{"formula": "BaAuIn2", "sg": "Cmcm", "xc": "DFT (r2SCAN)", "volume [Å³/atom]": 29}
{"formula": "Hf3Cu4Ge2", "sg": "P-62m", "xc": "DFT (r2SCAN)", "volume [Å³/atom]": 15}